DFT results

r²SCAN run on oxygen interstitial near the heterointerface of an amorphous HfO2 film on amorphous InGa3Zn2O8, 6.3 Å into the amorphous InGa3Zn2O8 from interface 1, bonded to 1 Ga + 1 O at charge +1, bonded to 1 Ga + 1 In + 2 Zn at charge -2 (remark: one site in one model; shallow levels aren't counted) finished: stable charge state at the a-InGa3Zn2O8 VBM = 1 e, q at EF = E_CBM of amorphous InGa3Zn2O8 = -2 e